DFT results

Formula & System & Method & Remark & Result \\
\hline
aqueous Ge-Sn scission with F⁻ as the etching species (GeH$_{2}$(OH)-SnH$_{3}$ cluster for GeSn) & 3 further explicit waters, etchant at 1 mol/L, direct path with no adduct & PBE0-D3(BJ)/SMD//B3LYP-D4 & this method missed its lab check & Gibbs energy of the first transition state relative to the separated reactants (Ge-F forms, Ge-O forms and Ge-Sn breaks, 25 °C) 107.6 kJ/mol; Gibbs energy of the second transition state relative to the separated reactants (H transfer, 25 °C) 123.4 kJ/mol \\
Si-H bond of SiF$_{3}$-H oxidized by aqueous H$_{2}$O$_{2}$ in the presence of F⁻ & 3 further explicit waters, etchant at 1 mol/L, its parts already together, multistep oxidation & ωB97M-V/SMD//B3LYP-D4 & this method missed its lab check; no saddle was found, so a constrained structure stands in for it & Gibbs energy of the first transition state relative to the separated reactants (Si-O forms, 25 °C) 21.1 kJ/mol \\
H$_{3}$O⁺-mediated Si–O bond hydrolysis in Si(GeH$_{3}$)$_{3}$–OH (SiGe cluster model) in aqueous solution & 3 further explicit waters, etchant at 1 mol/L, associative path & r2SCAN-D4/SMD//B3LYP-D4 & this method missed its lab check; in ωB97M-V/SMD it lies below a neighboring minimum, so is no barrier from that side; probably too high, as the hydronium must stay beside the bond & Gibbs energy of the first transition state relative to the separated reactants (Si-O forms and H transfer, 25 °C) 65.6 kJ/mol; Gibbs energy of the second transition state relative to the separated reactants (Si-O breaks and H transfer, 25 °C) 66.9 kJ/mol \\